Calculated properties

With rev-vdW-DF2, we obtain for NMe3 adsorbed on Mo(110), with half a layer of O in threefold hollows (2×1) (coverage 0.89 per nm², intact) (remark: not checked against measurements) an adsorption energy (negative if bound) of -0.90 eV.
With rev-vdW-DF2//r2SCAN+rVV10, we obtain for SiMe3F adsorbed on hydroxylated anatase TiO2(001), with 4.7 terminal OH per nm² (coverage 0.78 per nm², intact) (remark: not checked against measurements; the real surface's reconstruction is left out) an adsorption energy (negative if bound) of -0.52 eV.
Calculations on CF2 on the fluorinated (111) surface of bixbyite Y2O3 carrying 3.1 bridging F atoms per nm² (molecularly adsorbed at 0.52 per nm²) with RPBE-D3//r2SCAN+rVV10 (remark: not checked against measurements; at best metastable, as a reacted form is lower in r2SCAN+rVV10) yield an adsorption energy (negative if bound) of -1.59 eV.
Calculations on SiF4 adsorbed on β-Si3N4(0001) with 6.0 OH and 6.0 NH per nm² (coverage 0.67 per nm², intact) with ωB97M-V//r2SCAN+rVV10 (remark: not checked against measurements; the surface is metastable, as it has a lower form) yield an adsorption energy (negative if bound) of -0.38 eV.
Calculations on HfF4 adsorbed on amorphous SiO2 with 4.1 OH per nm² (coverage 0.69 per nm², intact) with HSE06-D3//r2SCAN+rVV10 (remark: the same calculation in r2SCAN+rVV10 missed its lab check; one small patch, and a learned potential made the glass; the surface is metastable, as it has a lower form) yield an adsorption energy (negative if bound) of -1.49 eV.
With r2SCAN+rVV10, we obtain for SF4 adsorbed on Ru(0001), with a full layer of H in fcc hollows (coverage 0.99 per nm², intact) (remark: not checked against measurements) an adsorption energy (negative if bound) of -0.33 eV.
With RPBE-D3//r2SCAN+rVV10, we obtain for octafluorocyclobutane adsorbed on 4H-SiC(0001), with one H on each top Si atom (coverage 1.02 per nm², intact) (remark: not checked against measurements) an adsorption energy (negative if bound) of -0.20 eV.
Calculations on 1,3-dimethylimidazol-2-ylidene adsorbed on amorphous Si2N2O with 1.7 NH2, 3.4 OH and 3.4 NH per nm² (coverage 0.85 per nm², intact) with ωB97M-V//r2SCAN+rVV10 (remark: not checked against measurements; one small patch, and a learned potential made the glass; the surface is metastable, as it has a lower form) yield an adsorption energy (negative if bound) of -1.00 eV.